FeBa2H6 [Fm-3m]; HSE06 hybrid DFT; density: 4.684 g/cm³; mean distance to the nearest neighbour: 1.901 Å; lattice constant a: 7.815 Å; mean distance from the Ba site to its 12 nearest neighbours: 2.780 Å